We ran one-shot HSE06 on r2SCAN+rVV10 orbitals and geometries on an unsupported 5-cation-layer HfO2 (210) slab cleaved from the antipolar Pbca phase (indexed on a 10.0 × 5.2 × 5.0 Å cell, bare) (remark: this method missed its lab check; the k-mesh can miss a band edge) and found that its ionisation energy (from the bulk band edge, face with the higher vacuum level) is 7.25 eV and its ionisation energy (from the bulk band edge, face with the lower vacuum level) is 7.16 eV.
When an unsupported 6-cation-layer ZrO2 (100) slab cleaved from the antipolar Pbca phase (indexed on a 10.1 × 5.3 × 5.1 Å cell, 1×2 cell, bare) is calculated with HSE06 on r2SCAN+rVV10 geometries (remark: this method missed its lab check; the k-mesh can miss a band edge), the ionisation energy (from the bulk band edge, mean of both faces) is 8.53 eV.
When a free-standing (011) film of 4 cation layers cut from polar orthorhombic (Pca21) Hf0.5Zr0.5O2 (polar axis c, Hf and Zr in alternate planes, 1×2 cell, with 1 × (O²⁻ added on the positive face and O²⁻ taken off on the negative face) per 75 Å² cell, faces named by its polarization as cut) is calculated with HSE06 on r2SCAN+rVV10 geometries (remark: not checked against measurements; the film left that phase as it relaxed, and what it became depends on the search; the k-mesh can miss a band edge), the ionisation energy (polarization's positive face) is 7.31 eV, the ionisation energy (polarization's negative face) is 6.51 eV, the electron affinity (polarization's positive face) is 2.42 eV, the electron affinity (polarization's negative face) is 1.62 eV and the calculated band gap (counting any surface states) is 4.89 eV.